Simulation summary

Mg2SO (space group P4/mmm), (110) surface, 9.7 Å film; PBE0@PBE; CBM depth below vacuum 1.81 eV
(101̄0)-oriented GaAl₂Li₃O₆ surface (space group P31m, trigonal), 13.9 Å thick; r²SCAN; CBM depth below vacuum 3.81 eV
(101̄0)-oriented wurtzite AlN surface (space group P6₃mc, hexagonal), 10.8 Å thick; optB86b-vdW; CBM depth below vacuum 3.16 eV [measured: AlN (P63mc): electron affinity 1.9 eV]
SnCO4 (space group I-4), (100) surface, 4.8 Å film; HSE06@PBE; CBM depth below vacuum 5.45 eV
(110)-oriented vacancy-ordered double perovskite SnCs₂Cl₆ surface, 11.0 Å thick; r²SCAN; CBM depth below vacuum 4.22 eV
CdCl₂ (space group R3̄m, rhombohedral), two-dimensional structure, 1-layer slab; r²SCAN; CBM depth below vacuum 3.69 eV
(010)-oriented ferroelectric orthorhombic HfO₂ surface, 15.0 Å thick; GGA-PBEsol; CBM depth below vacuum 3.42 eV [measured: HfO2 (phase not stated): electron affinity 2.7 eV]
α-quartz GeO2 (space group P3221), (0001) surface, 5.8 Å film; PBE+D3(BJ); CBM depth below vacuum 6.16 eV
(100)-oriented CoCuSr₄N₄ surface (space group C2/m, monoclinic), 6.2 Å thick; r²SCAN; CBM depth below vacuum 1.71 eV
(112̄0)-oriented CaKCO₃F surface (space group P6̄m2, hexagonal), 10.2 Å thick; GGA-PBEsol; CBM depth below vacuum 1.66 eV
(112̄0)-oriented AlIn₂P₂As surface (space group P3m1, trigonal), 4.2 Å thick; rev-vdW-DF2; CBM depth below vacuum 3.82 eV
(001)-oriented orthorhombic perovskite ZrBaS₃ surface, 7.0 Å thick; GGA-PBE; CBM depth below vacuum 4.24 eV
3R-MoS₂, two-dimensional structure, 2-layer stack; HSE06@PBE (remark: doubtful); CBM depth below vacuum 3.86 eV [measured: MoS2 (P63/mmc): electron affinity 4 eV]
(111)-oriented CaF₂ surface (space group Fm3̄m, cubic), 12.7 Å thick; GGA-PBE; CBM depth below vacuum 1.42 eV
GaS (space group P63mc), sheet, 2 layers; r²SCAN+D3(BJ); CBM depth below vacuum 3.75 eV
GeSi5 (space group Imm2), (100) surface, 7.8 Å film, hydrogen-capped; LDA; CBM depth below vacuum 3.74 eV
(001)-oriented GeSnO₄ surface (space group P2₁/c, monoclinic), 10.3 Å thick; GGA-PBEsol; CBM depth below vacuum 6.21 eV
(112̄0)-oriented Al₄AsSb₃ surface (space group R3m, rhombohedral), 10.7 Å thick; SCAN; CBM depth below vacuum 4.36 eV
(112̄0)-oriented HgZnSTe surface (space group P3m1, trigonal), 6.5 Å thick; PBE+D3; CBM depth below vacuum 3.82 eV
(010)-oriented Ge₂N₂O surface (space group Cmc2₁, orthorhombic), 8.8 Å thick; HSE; CBM depth below vacuum 4.49 eV
Bi2PV3C6, sheet; r²SCAN (remark: doubtful); CBM depth below vacuum 5.51 eV
(110)-oriented SiO₂ surface (space group I4̄, tetragonal), 12.5 Å thick; r²SCAN; CBM depth below vacuum 4.19 eV [measured: SiO2 (amorphous): electron affinity 0.9 eV (300 K, approximate)]
ZrHf₃Se₈ (space group P3̄m1, trigonal), two-dimensional structure, 1-layer slab; PBE+D3(BJ); CBM depth below vacuum 5.03 eV
(010)-oriented Cd₃S₂Se surface (space group Imm2, orthorhombic), 18.8 Å thick; HSE06@PBE; CBM depth below vacuum 4.44 eV
(100)-oriented NbYO₄ surface (space group P2₁, monoclinic), 10.4 Å thick; GGA-PBEsol; CBM depth below vacuum 4.03 eV
(110)-oriented ScNaCs₂F₆ surface (space group Fm3̄m, cubic), 12.1 Å thick; GGA-PBE; CBM depth below vacuum 0.99 eV
Al3NPSb (space group Cm), (010) surface, 3.6 Å film; GGA-PBEsol; CBM depth below vacuum 3.90 eV
BiSbS₃ (space group Cm, monoclinic), two-dimensional structure, 1-layer slab; HSE06@PBE (remark: doubtful); CBM depth below vacuum 4.77 eV
(0001)-oriented A-La₂O₃ surface, 6.0 Å thick; GGA-PBEsol; CBM depth below vacuum 1.72 eV [measured: La2O3 (P-3m1): electron affinity 1.9 eV]
(101̄0)-oriented 2H-GaAs surface, 13.9 Å thick; GGA-PBE; CBM depth below vacuum 3.85 eV [measured: GaAs (F-43m): electron affinity 4.07 eV (300 K)]
WCu₂S₄, As-for-S substitution (As(S)) in a sheet, x_As = 6.25%; r²SCAN (remark: doubtful); CBM depth below vacuum 5.31 eV
Pt3SeS5 (space group R3), sheet, 2 layers; LDA (remark: doubtful); CBM depth below vacuum 5.19 eV